Compound, Space group, lab value, Theory, Remark, ΔHf [eV/atom]
monoclinic Ag2PtCuAl2, C2, -, SOGGA11, -, -0.33
trigonal CaZn3SSe3, P3m1, -, PBEsol+D3(BJ), doubtful: it includes the strain energy of another functional's geometry, -0.85
Al5P4Sb, R3m, -, LAK, doubtful: it includes the strain energy of another functional's geometry, -0.58
2H-GaSb, -, GaSb (F-43m): formation enthalpy = -41.8 kJ/mol (298 K), HSE, doubtful: it includes the strain energy of another functional's geometry, -0.24
orthorhombic LuAgOS, Cmme, -, SevenNet-0 (machine-learned potential), -, -1.95
trigonal YAgTe2, P3m1, -, GGA-PBEsol, -, -0.88
C2H3CuClN, P21/m, -, r²SCAN+D3(BJ), -, -0.13
orthorhombic Cd2ZrO4, Imma, -, SevenNet-0 (machine-learned potential), -, -2.02
monoclinic Na3ScP2O8, C2/m, -, SevenNet-0+D3(BJ) (machine-learned potential), -, -2.64
monoclinic ordered GeS0.5Se1.5, Cm, -, r²SCAN+D3(BJ), -, -0.31
trigonal TiTa2Si2C5, P3m1, -, AM05, -, -0.03
tetragonal NaAlI4, I-4, -, PET-OMat-S (machine-learned potential), -, -1.03
tetragonal HfPtPd2, P4/mmm, -, vdW-DF2, -, -0.89
LiRbS, P42/mmc, -, HSE, -, -0.87
monoclinic CdZn3Se3Te, Cm, -, LDA, -, -0.54
Zr3Cu2, I4/mmm, -, SevenNet-l3i5 (machine-learned potential), -, -0.12